Simulation summary

Compound	Symmetry	Method	Remark	Energy of mixing ΔE_mix (reference states: Mg2HfPb and Mg2ZrPb, both in space group P4/mmm) [meV per atom]
Mg4HfZrPb2	P4/mmm	LDA	doubtful: it includes the strain energy of another functional's geometry	-0.133